Computed values

## monoclinic ZrO₂, Al_Zr, overall spin moment 1 μB when the defect charge is 0, 0 μB when it is -1
HISS results
remark: the same atoms are lower as another defect; such values missed their lab check
vertical emission energy if radiative (electron capture at charge 0): 3.02 eV

## β-Si₃N₄, As_Si, overall spin moment 1 μB when the defect charge is -2, 0 μB when it is -3
DD-r²SCAN results
remark: it has rearranged away from the named sites; one charge is never the lowest (negative U); such values missed their lab check
vertical emission energy if radiative (electron capture at charge -2): 0.36 eV
vertical photoionization energy (electron release from charge -3): 2.76 eV
vertical emission energy if radiative (hole capture at charge -3): 4.19 eV
vertical photoionization energy (hole release from charge -2): 6.59 eV

## monoclinic Ga₂O₃, Nᵢ, net magnetization 1 μB (q = 0), 0 μB (q = -1), metastable geometry for q = -1
DD-r²SCAN results
remark: the host also self-traps holes; such values missed their lab check
vertical emission energy if radiative (hole capture at charge -1): 3.16 eV

## 4H-SiC (P63mc), interstitial Pt, net spin 1 μB at charge +1 and 0 μB at charge 0
HISS results
remark: such values missed their lab check
vertical emission energy if radiative (electron capture at charge +1): 1.42 eV
vertical photoionization energy (electron release from charge 0): 2.85 eV
vertical emission energy if radiative (hole capture at charge 0): 0.84 eV
vertical photoionization energy (hole release from charge +1): 2.26 eV

## 2H-MoS2 (P63/mmc), vacancy of Mo, net spin 0 μB at charge 0 and 1 μB at charge -1
HISS results
remark: the spin is unsure; may be a broken-symmetry spin state; such values missed their lab check
vertical emission energy if radiative (electron capture at charge 0): 1.07 eV
vertical photoionization energy (electron release from charge -1): 1.21 eV
vertical emission energy if radiative (hole capture at charge -1): 0.11 eV
vertical photoionization energy (hole release from charge 0): 0.25 eV

## wurtzite AlN (P6₃mc), V_Al, overall spin moment 2 μB when the defect charge is -1, 1 μB when it is -2
HISS results
remark: such values missed their lab check
vertical emission energy if radiative (electron capture at charge -1): 2.81 eV
vertical photoionization energy (electron release from charge -2): 4.59 eV
vertical emission energy if radiative (hole capture at charge -2): 2.03 eV
vertical photoionization energy (hole release from charge -1): 3.81 eV

## baddeleyite-type HfO₂, N_O, O site in a shell of 3 Hf, mean radius 2.08 Å, charge states +2 and +1 with net moments of 1 μB and 0 μB respectively, the +1 state being metastable
HISS results
remark: it has rearranged away from the named sites; one charge is never the lowest (negative U); such values missed their lab check
vertical emission energy if radiative (electron capture at charge +2): 2.47 eV
vertical photoionization energy (electron release from charge +1): 5.63 eV

## diamond cubic Si (Fd-3m), vacancy of Si next to interstitial Li, net spin 3 μB at charge 0 and 2 μB at charge -1
HISS results
remark: the spin is unsure; such values missed their lab check
vertical emission energy if radiative (electron capture at charge 0): 0.29 eV
vertical photoionization energy (electron release from charge -1): 0.71 eV
vertical emission energy if radiative (hole capture at charge -1): 0.71 eV
vertical photoionization energy (hole release from charge 0): 1.13 eV

## wurtzite GaN, Nᵢ, overall spin moment 1 μB when the defect charge is 0, 0 μB when it is -1
DD-r²SCAN results
remark: such values missed their lab check
vertical emission energy if radiative (electron capture at charge 0): 0.09 eV
vertical photoionization energy (electron release from charge -1): 1.57 eV
vertical emission energy if radiative (hole capture at charge -1): 2.12 eV
vertical photoionization energy (hole release from charge 0): 3.60 eV

## quartz (SiO₂) (P3₂21), Ptᵢ, overall spin moment 1 μB when the defect charge is +1, 0 μB when it is 0
HISS results
remark: such values missed their lab check
vertical emission energy if radiative (electron capture at charge +1): 2.84 eV
vertical photoionization energy (electron release from charge 0): 6.32 eV
vertical emission energy if radiative (hole capture at charge 0): 2.65 eV
vertical photoionization energy (hole release from charge +1): 6.13 eV

## alpha-Al₂O₃, Cr_Al, overall spin moment 1 μB when the defect charge is +2, 2 μB when it is +1
HISS results
remark: such values missed their lab check
vertical emission energy if radiative (electron capture at charge +2): 7.79 eV
vertical photoionization energy (hole release from charge +2): 1.65 eV

## ordered Hf₀.₅Zr₀.₅O₂ (Pc), Cu_Hf, overall spin moment 4 μB when the defect charge is +1, 3 μB when it is 0
HISS results
remark: one charge is never the lowest (negative U); the same atoms are lower as another defect; the spin is unsure; such values missed their lab check
vertical emission energy if radiative (electron capture at charge +1): 4.34 eV

## MgO (Fm3̄m), P_O, overall spin moment 1 μB when the defect charge is +2, 2 μB when it is +1
HSE06 hybrid DFT results
remark: one charge is never the lowest (negative U); a lower electronic state was found; such energies were too low in their lab check
vertical emission energy if radiative (electron capture at charge +2): 1.47 eV
vertical photoionization energy (hole release from charge +2): 5.07 eV

## zinc-blende SiGe (F-43m), C on Si's site next to a vacancy of Si, an ordered alloy, net spin 1 μB at charge -1 and 0 μB at charge -2
DD-r²SCAN results
remark: the spin is unsure; the same atoms are lower as another defect; a lower electronic state was found; such values missed their lab check
vertical emission energy if radiative (electron capture at charge -1): 0.11 eV
vertical photoionization energy (electron release from charge -2): 0.48 eV
vertical emission energy if radiative (hole capture at charge -2): 0.62 eV
vertical photoionization energy (hole release from charge -1): 0.99 eV

## Ge-I, Znᵢ, overall spin moment 0 μB when the defect charge is +2, 1 μB when it is +1
DD-r²SCAN results
remark: such values missed their lab check
vertical emission energy if radiative (electron capture at charge +2): 0.69 eV

## bixbyite In₂O₃ (Ia3̄), Li_In, at the In site with 6 O neighbors (average distance 2.19 Å), spin moment 1 μB in the +1 charge state and 0 μB in the 0 charge state
HSE06 hybrid DFT results
remark: the same atoms are lower as another defect; such energies were too low in their lab check
vertical emission energy if radiative (electron capture at charge +1): 0.88 eV
vertical photoionization energy (electron release from charge 0): 2.58 eV